Calculated properties

r²SCAN+rVV10 predicts that single Ca atom on unsupported 1H-phase MoS2 monolayer with one substitutional O at an upper-face S site (binding site reached from above the sheet) (remark: the spin state depends on the k-mesh) has an atomic moment of calcium by Hirshfeld analysis of 0.00 μ_B and a M_tot of 2 μ_B.